Calculations on SiCl4 on hydroxylated bixbyite Y2O3(111) with 3.1 bridging OH per nm² (coverage 0.52 per nm², intact) with r2SCAN+rVV10 (remark: at best metastable, as a reacted form is lower in r2SCAN+rVV10) yield a d_min(Cl_ads-Y_surf) of 2.82 Å, a d_min(Si_ads-O_surf) of 1.63 Å, a shortest donor-H-to-acceptor distance in O-H···Cl hydrogen bonds from the surface of 2.12 Å and a largest change in Si-Cl bond length on adsorption of 0.342 Å.